- monoclinic ZrO2 in P21/c, Sb on Zr's site, charge 0, spin 1/2, about C1 symmetry: HSE06 hybrid DFT (remark: this charge is never the stable one) net spin on all the O atoms 0.61 electrons, net spin on all the Sb atoms 0.34 electrons, net spin on all the Zr atoms 0.06 electrons
- alpha-quartz SiO2, Zr substitutional on Si, charge -1, spin 1/2, about C2 symmetry: PBEsol on HSE06 geometries (remark: a lower, rearranged state exists) net spin on all the O atoms 0.42 electrons, net spin on all the Si atoms 0.06 electrons, net spin on all the Zr atoms 0.52 electrons
- wurtzite ZnO in P63mc, Sn on Zn's site next to a vacancy of Zn, charge +1, spin 1/2, about C1 symmetry: HSE06 hybrid DFT net spin on all the O atoms 0.98 electrons, net spin on all the Sn atoms 0.00 electrons, net spin on all the Zn atoms 0.02 electrons
- rutile TiO2, W substitutional on Ti, charge +1, spin 1/2, about D2h symmetry: HSE06 hybrid DFT net spin on all the O atoms 0.16 electrons, net spin on all the Ti atoms 0.18 electrons, net spin on all the W atoms 0.66 electrons